[transition-state theory on r²SCAN+rVV10] dried amorphous SiO2, with strained, exposed Si and 1.4 free OH per nm², reaction AsH3 → AsH2* + H* (opening one of the surface's Si-O bonds), 1.45 nm² cell, gas at 10 Pa (remark: this method missed its lab check on sticking probabilities; one patch of a glass that a learned potential made; the slab has a lower form; with estimated vibrations): log10 of the prefactor of the reaction from the adsorbed state in s⁻¹ at 250 °C = 11.7, base-10 logarithm of the unimolecular rate constant from the adsorbed state in s⁻¹ at 250 °C = -0.6
[transition-state theory on r²SCAN+rVV10] bare Ru(0001) surface, reaction RuCpEt(CO)2 → Ru(C5H5)Et(CO)* + CO* (RuCpEt(CO)2 = dicarbonyl(cyclopentadienyl)(ethyl)ruthenium) at a full inhibitor layer of bis(dimethylamino)dimethylsilane (bound by SiMe2(NMe2)2 → SiC6H17N2* + ½ H2; 1.9 per nm²), A = 1.57 nm², P = 10 Pa (remark: not checked against measurements; an unconfirmed saddle; the inhibitors move aside, over an unknown barrier; with estimated vibrations): log10 of the prefactor of the reaction from the adsorbed state in s⁻¹ at 250 °C = 11.1, base-10 logarithm of the unimolecular rate constant from the adsorbed state in s⁻¹ at 250 °C = 0.6